First-principles data

Hf3V3Nb2Co4 in I4/mmm; DFT-r2SCAN (remark: doubtful: it relaxed to a cell whose proportions differ from the given one's by over 8%); N(E) within ~0.4 eV of EF 0.720 states/eV per atom; spin polarization around the Fermi energy 24.23 %; maximum site-projected spin moment 1.522 Bohr magnetons; mixing energy relative to V3NbCo2 and Hf3NbCo2 in the P4/mmm structure -7.010 meV atom⁻¹
MnCoNi2 in No. 123, Fe_Co, Fe doping level: 25%; PBEsol+DMFT; largest persistent d-electron local moment in the paramagnet 2.972 Bohr magnetons; largest instantaneous d-shell magnetic moment 3.287 Bohr magnetons
Sc4BBr3Cl2 in No. 2; DFT-HSE06; N(E) within ~0.4 eV of EF 0.298 states/eV per atom
La6Au3Cd2Cu10Sn9 in No. 3, far configuration; DFT-HSE06 (remark: doubtful: it includes the strain energy of another functional's geometry); defect–defect interaction energy (negative if attractive) 0.068 eV
filled Re3B-type V3PN, (110) surface plane, 5.9 Å thick film; HISS (remark: doubtful: it includes the strain energy of another functional's geometry); E_surf 2.2 J m-2
Cu2MoBr6 in No. 148, sheet, 2L; HSE06+D3(BJ); ionization energy 6.6 eV
SrMgZn2Ge2 in No. 164, (11-20) surface plane, 4.3 Å thick film; DFT-PBEsol; E_surf 0.8 J m-2
EuCrO3, (001) film, with a thickness of about 8 Å; DFT-HSE06 (remark: not the ground state); ionization energy 5.6 eV
Zr5Si3 in No. 69, Hf_Zr (14-fold site), site fraction 1/20; TM (remark: doubtful: it includes the strain energy of another functional's geometry); substitution energy E_sub 0.1 eV
FeIr2Al4 in No. 123; PET-OMat-S (machine-learned potential); volume per atom 15 Å3/atom
Ba6S5Te in No. 12, H_i^0, calculated in a cell of 36 atoms; DFT-r2SCAN; total magnetic moment per cell 1 Bohr magnetons; maximum site-projected spin moment 0.300 Bohr magnetons
BaZrN2 in No. 122; SevenNet-l3i5 (machine-learned potential) (remark: doubtful: it relaxed to a cell whose proportions differ from the given one's by over 8%); formation enthalpy -1.2 eV/atom